DFT results

Crystal  Symmetry  System  Method  Remark  Result
Na3LiAl4O8  C2  -  PBEsol  -  density 2.664 g/cm³; mean distance to the nearest neighbour 1.869 Å; lattice constant a 7.613 Å; lattice constant b 7.393 Å; lattice constant c 6.907 Å; β of the conventional cell 90.02 °
TaTiW$_2$  No. 35  -  PBE  doubtful: it includes the strain energy of another functional's geometry  energy of formation 0.04 eV/atom
Al$_3$Cu$_2$Ni  -  (10$\bar{1}$0) slab, parent-cubic {211} orientation, thickness of about 7 Å, with replacement of the outermost aluminum by cobalt  PBE  doubtful  work function 4.82 eV
kotulskite (palladium monotelluride)  No. 194  -  PBEsol  -  density of states within about 0.4 eV of the Fermi level 0.513 states/eV per atom
MoS$_2$Te$_2$W  No. 8  -  rVV10  -  lowest optical phonon at the zone centre (negative if imaginary) 89.44 cm⁻¹
AlGa$_2$Sb$_3$  No. 156  (11$\bar{2}$0) facet, 8.8-Å-thick slab  LDA  -  calculated smallest direct gap 1.054 eV
BaGaLiP$_2$  No. 119  -  PBE+D3  -  mean electron mass 0.27 m_e
GeSeSnTe  No. 160  (11$\bar{2}$0) facet, 6.3-Å-thick slab  PBEsol  -  ionization energy 4.54 eV